| compound | case | functional | remark | result |
|---|---|---|---|---|
| vacuum-separated ZrO2 (001) slab containing 6 cation planes and constructed from the antipolar orthorhombic structure (space group Pbca) | indexed in a 10.1 × 5.3 × 5.1 Å basis, double-sided H2O adsorption, 2 per side per 53 Å² cell | r2SCAN on r2SCAN+rVV10 geometries | the same calculation in r2SCAN+rVV10 missed its lab check; the bare film is only metastable | E_ads per H2O on the clean slab (negative if exothermic) -2.188 eV |
| a free-standing (010) film of 6 cation layers cut from polar orthorhombic (Pca21) Hf0.5Zr0.5O2 | polar axis c, Hf and Zr in alternate planes, with 2 HF taken up on each face per 27 Å² cell | r2SCAN on r2SCAN+rVV10 geometries | not checked against measurements; the bare film is only metastable | E_ads per HF on the clean slab (negative if exothermic) -2.414 eV |